At the rev-vdW-DF2 level, CH3C on Si-terminated tetragonal MoSi2(112) shows a shortest bond from adsorbate C to surface Si of 1.83 Å, a shortest bond from adsorbate C to surface Mo of 2.33 Å, a C-C bond length within the adsorbate of 1.52 Å and a C-H bond length within the adsorbate of 1.10 Å.
According to r2SCAN, the Al-terminated θ-CuAl2(110)/Cl/Al2-terminated θ-CuAl2(110) junction with 3.3 Cl atoms/nm² (stack given from the bottom upwards, close-packed rows aligned) (remark: an idealized interface; a lower structure may exist) has a shortest Cl-Al distance of 2.33 Å and a shortest Cl-Cu distance of 3.18 Å.
At the r2SCAN+rVV10 level, the etch step (*O)2SiF(OH) + H2O(g) → (*O)SiF(OH)2 + *OH (H2O breaking the Si-O back bond) on hydroxylated α-quartz SiO2(0001) surface with a geminal silanol density of 9.7 OH/nm² (surface area of 1.44 nm² per cell) shows a zero-point correction to the activation barrier (from the adsorbed state) of -0.09 eV, a zero-point correction to the transition-state energy (relative to the separated reactants) of 0.01 eV, a zero-point correction to the adsorption energy before reaction of 0.09 eV and a zero-point correction to the reaction energy (from the separated reactants to the product) of 0.09 eV.
According to r2SCAN+rVV10, the band of the Si-C stretch of CH3 bonded to Si (mixed with the rock of CH3 bonded to Si; 2 modes per cell) at the reacting site after the step O-H* + SiMe3(NMe2) → O-SiMe3* + HNMe2 on OH-functionalized 4H-SiC(0001) with one group per top-layer Si atom (in-plane cell area of 1.0 nm²) (remark: not checked against measurements; an idealized termination; the product may have lower forms) has an infrared intensity (per cell, field normal to the surface) of 0.0 km/mol.
At the ωB97X-D3(BJ) level, the activated complex in the gas-phase addition reaction between MoO2Cl2 and NH3 that gives MoO(NH2)(OH)Cl2 (along the singlet reaction coordinate) shows a magnitude of the imaginary frequency of 1196 cm-1 and a total Hirshfeld charge on the first reactant's atoms of -0.06 e.
At the rev-vdW-DF2 level, HI* + Cl* → HCl* + I* over Mo(110) at an Cl precoverage of 8.9 per nm² (in-plane cell area 1.12 nm²) (remark: this method missed its lab check on clean surfaces' barriers; it binds differently on the clean surface) shows an energy of the transition state less that on the clean surface, both relative to the gas of 2.82 eV.
At the PBEsol level, a 6-atom Cu cluster on β-Si3N4(10-10) with 4.5 NH2 and 4.5 NH per nm² (unreacted with the surface) (remark: the same calculation in r2SCAN+rVV10 missed its lab check; may include a change of the surface itself) shows an energy of the heaped or upright form less the flat-lying form of -0.43 eV.
At the binary-encounter-Bethe (BEB) theory on Hartree-Fock orbitals with an ωB97M-V threshold level, gaseous RuH(CO)4 (name: tetracarbonylhydridoruthenium) (remark: not checked against measurements; Hartree-Fock's electronic state may differ from DFT's) shows a total electron-impact ionization cross section at 8 eV of 0.0314 Å², a total electron-impact ionization cross section at 10 eV of 0.235 Å², a total electron-impact ionization cross section at 12 eV of 0.508 Å², a total electron-impact ionization cross section at 15 eV of 1.54 Å², a total electron-impact ionization cross section at 20 eV of 3.56 Å² and a total electron-impact ionization cross section at 30 eV of 8.26 Å².